S_Si defect coordinated to 1 Co and 4 Si at site 4 in plane 2 of Si/a-Co₀.₅₀Si₀.₅₀ junction sample 2 | r2SCAN | ΔV (doped − undoped) 6.00 Å³ | residual ΔE after dopant removal 0.00027 eV | magnitude of the residual volume change after removing the dopant 0.040 Å³
Ga for Si in plane 3 (site 1, with 4 Si as neighbours) at a contact of amorphous Co0.50Si0.50 on Si, sample 3 | r2SCAN (remark: the film changed) | ΔV (doped − undoped) -0.151 Å³ | residual ΔE after dopant removal -0.062 eV | magnitude of the residual volume change after removing the dopant 0.53 Å³
Se_Si impurity at film site 1 in wide sample 4 of the Si/a-Ti₀.₅₀Si₀.₅₀ interface (local coordination 2 Ti + 4 Si) | r2SCAN | ΔV (doped − undoped) 5.70 Å³ | residual ΔE after dopant removal -0.020 eV | magnitude of the residual volume change after removing the dopant 1.9 Å³
S_Si defect coordinated to 2 Ti and 3 Si at site 2 in plane 1 of Si/a-Ti₀.₅₀Si₀.₅₀ junction sample 13 | r2SCAN | ΔV (doped − undoped) 6.33 Å³ | residual ΔE after dopant removal 0.00015 eV | magnitude of the residual volume change after removing the dopant 0.41 Å³
As_Si defect coordinated to 1 Ti and 4 Si at site 2 in plane 2 of Si/a-Ti₀.₅₀Si₀.₅₀ junction sample 26 | r2SCAN | ΔV (doped − undoped) 4.13 Å³ | residual ΔE after dopant removal 0.0014 eV | magnitude of the residual volume change after removing the dopant 0.10 Å³
Sb for Si in plane 5 (site 1, with 3 Ge and 1 Si as neighbours) at a contact of amorphous Ti0.50(Si,Ge)0.50 on Si0.5Ge0.5, wide sample 3 | r2SCAN | ΔV (doped − undoped) 8.63 Å³ | residual ΔE after dopant removal 2e-05 eV | magnitude of the residual volume change after removing the dopant 0.058 Å³
S substituting for Ge in plane 3 (site 6, 1 Ge and 3 Si neighbors) at the a-Ti₀.₅₀(Si,Ge)0.50/Si₀.₅Ge₀.₅ interface, wide sample 7 | r2SCAN | ΔV (doped − undoped) -0.464 Å³ | residual ΔE after dopant removal 0.00063 eV | magnitude of the residual volume change after removing the dopant 0.29 Å³
P replacing Si in the amorphous layer at the Ni₀.₅₀Si₀.₅₀/Si interface (site 4, 6-fold Ni coordination, sample 2) | r2SCAN | ΔV (doped − undoped) 0.920 Å³ | residual ΔE after dopant removal 0.00081 eV | magnitude of the residual volume change after removing the dopant 0.47 Å³
P for Si in plane 3 (site 4, with 4 Si as neighbours) at a contact of amorphous Ti0.50Si0.50 on Si, sample 14 | r2SCAN | ΔV (doped − undoped) 1.59 Å³ | residual ΔE after dopant removal 0.00031 eV | magnitude of the residual volume change after removing the dopant 0.0080 Å³
As_Si defect coordinated to 2 Ge and 2 Si at site 2 in plane 2 of Si₀.₅Ge₀.₅/a-Ti₀.₅₀(Si,Ge)0.50 junction sample 12 | r2SCAN | ΔV (doped − undoped) 3.70 Å³ | residual ΔE after dopant removal 0.0013 eV | magnitude of the residual volume change after removing the dopant 0.23 Å³
C for Ge in the film (site 1, with 3 Ge and 1 Si as neighbours) at a contact of amorphous Ti0.50(Si,Ge)0.50 on Si0.5Ge0.5, sample 17 | r2SCAN | ΔV (doped − undoped) -19.8 Å³ | residual ΔE after dopant removal 0.0022 eV | magnitude of the residual volume change after removing the dopant 0.31 Å³
atom of boron inserted among 1 Ti and 3 Si neighbours in a void of the amorphous Ti₀.₅₀Si₀.₅₀ contact film on Si (sample no. 1, site no. 3) | r2SCAN | ΔV (doped − undoped) 1.66 Å³ | residual ΔE after dopant removal 0.00045 eV | magnitude of the residual volume change after removing the dopant 0.035 Å³
P substituting for Ge in an amorphous Ti₀.₅₀(Si,Ge)0.50 contact film on Si₀.₅Ge₀.₅ (sample 17, site 2, 3 Ti and 3 Si neighbors) | r2SCAN | ΔV (doped − undoped) 0.838 Å³ | residual ΔE after dopant removal -1e-05 eV | magnitude of the residual volume change after removing the dopant 0.089 Å³
Ga_Ge defect coordinated to 1 Ti and 4 Ge at site 1 in plane 1 of Ge/a-Ti₀.₅₀Ge₀.₅₀ junction sample 1 | r2SCAN | ΔV (doped − undoped) -2.11 Å³ | residual ΔE after dopant removal 5e-05 eV | magnitude of the residual volume change after removing the dopant 0.27 Å³
In for Si in the film (site 4, with 6 Ti and 2 Si as neighbours) at a contact of amorphous Ti0.50Si0.50 on Si, sample 15 | r2SCAN | ΔV (doped − undoped) 5.81 Å³ | residual ΔE after dopant removal 0.00088 eV | magnitude of the residual volume change after removing the dopant 0.032 Å³
Ga_Si defect coordinated to 1 Ge and 3 Si at site 1 in plane 2 of Si₀.₅Ge₀.₅/a-Ti₀.₆₂(Si,Ge)0.38 junction sample 3 | r2SCAN | ΔV (doped − undoped) 0.528 Å³ | residual ΔE after dopant removal 0.0011 eV | magnitude of the residual volume change after removing the dopant 0.026 Å³